First-principles data

Compound  Symmetry  Method  V/N [A^3/atom]
TaCo2B2  #69  HSE06 hybrid DFT  9.4